Zn2TiON2 (P21); r2SCAN meta-GGA; volume 12 Å3/atom